Simulation summary

| compound | functional | centre of gravity of the occupied S 3p states with respect to the top of the valence band [eV] |
|---|---|---|
| stannite Cu2ZnSiS4 | r2SCAN | -4.39 |